compound & system & functional & Hirshfeld charge on As [e] & Hirshfeld charge on the NH2 ligand [e] & Hirshfeld charge on each tert-butylamido ligand [e] & Hirshfeld atomic spin population of arsenic & sum of Hirshfeld atomic spin populations over the amido ligand & Hirshfeld spin population on each tert-butylamido ligand \\
\hline
gaseous As(NH2)(NHtBu)2⁺ & doublet, cation of: aminobis(tert-butylamino)arsine & ωB97X-D3(BJ) & 0.53 & 0.07 & 0.20 & 0.34 & 0.14 & 0.25 \\